Compound & Space group & Functional & Formation enthalpy [eV/atom] & experiment \\
\hline
orthorhombic YNiSi₃ & Cmmm & LAK & -0.56 & - \\
monoclinic Na₂B₈O₁₃ & P2₁/c & GGA-PBE & -2.40 & formation enthalpy = -5902.8 kJ/mol, or -2.6599 eV/atom (298 K) \\